DFT results

AcSCl (F-43m) by EV93 → orientationally averaged electronic relative permittivity ε_r,∞ 4.322, n_∞ (orientational average) 2.079, birefringence Δn (n_e − n_o) 0.000